HfO2 in Pca21, Al on Hf's site next to a vacancy of O, charge +2, spin 1/2, on the O site with 4 Hf at a mean 2.18 Å, about C1 symmetry, nucleus: O with 1 Al at 1.93 Å and 2 Hf at 2.32 to 2.50 Å, with the most spin / PBEsol on HSE06 geometries (remark: the electron may be partly the host's own) / isotropic ¹⁷O hyperfine constant A_iso: -26.2 MHz / A_dip(¹⁷O) (A∥ = A_iso + 2A_dip): -87.6 MHz / oxygen-17 quadrupole coupling constant (QCC): -8.58 MHz / spin density integrated over the atom's Voronoi cell: 0.581 electrons